Crystal	Space group	System	Functional	Result
CdZnSi2As4	I-4	-	DFT (PBEsol)	length of lattice vector a 5.733 Å; c-axis lattice parameter 10.99 Å; D_calc 4.907 g cm⁻³; mean distance to the closest neighbouring atom 2.409 Å; mean Si–neighbor distance (4 nearest neighbors) 2.372 Å
BaBe2ZnB2O6F2	P-3	N substituting for O, 5.56% N	HSE06 hybrid DFT	length of lattice vector a 4.592 Å; c-axis lattice parameter 7.832 Å; avg. dopant–NN distance 1.447 Å; per-atom volume change ΔV/V_0 0.826 %
MnAu2	Pnma	zinc substituting for manganese (Zn_Mn), 1 in every 8 substituted	DFT (PBEsol)	length of lattice vector a 5.676 Å; unit cell dimension b 3.985 Å; c-axis lattice parameter 8.507 Å; ⟨d⟩ from the doped site to its 12 NNs 2.826 Å; per-atom volume change ΔV/V_0 0.075 %
InGa2P2As	P3m1	Si substituting for As (site 2 of 2), 1 in 6	r2SCAN meta-GGA	length of lattice vector a 4.005 Å; c-axis lattice parameter 19.72 Å; ⟨d⟩ from the doped site to its 4 NNs 2.439 Å; per-atom volume change ΔV/V_0 -0.258 %
HfAuCu4	F-43m	-	r2SCAN meta-GGA	length of lattice vector a 6.886 Å; D_calc 12.81 g cm⁻³; mean distance to the closest neighbouring atom 2.573 Å; mean Au–neighbor distance (16 nearest neighbors) 2.886 Å
YZrMo4	F-43m	niobium substituting for zirconium (Nb_Zr), 1 in every 4 substituted	r2SCAN meta-GGA	length of lattice vector a 7.669 Å; ⟨d⟩ from the doped site to its 16 NNs 3.200 Å; per-atom volume change ΔV/V_0 -0.833 %
Ta2W2MoSi10	Fmm2	vanadium substituting for tantalum (site 1 of 2), 1 in every 6 substituted	r2SCAN meta-GGA	length of lattice vector a 4.566 Å; unit cell dimension b 7.908 Å; c-axis lattice parameter 22.78 Å; ⟨d⟩ from the doped site to its 10 NNs 2.592 Å; per-atom volume change ΔV/V_0 -0.869 %
Ni2InO4	I41/amd	-	DFT (PBEsol)	length of lattice vector a 5.981 Å; c-axis lattice parameter 8.450 Å